Computed values

antipolar orthorhombic (Pbca) HfO2 with Be on 3.12% of the cation sites and compensating vacancies on 1.56% of the O sites (clamped to the polar phase's (001) plane at -2% biaxial strain, in its own lowest orientation, one quasi-random Hf31BeO63 cell) was studied in r2SCAN+rVV10, where its mean Bader charge of Be equals 1.76 e, its mean Bader charge of Hf equals 2.73 e and its mean Bader charge of O equals -1.37 e.